Computed values

We ran r2SCAN on ordered LuAl₀.₅Ga₀.₅O₃ (space group R3) (remark: doubtful: it includes the strain energy of another functional's geometry) and found that its energy of mixing from LuAlO3 and LuGaO3 in the R3c structure is 8.049 meV/atom.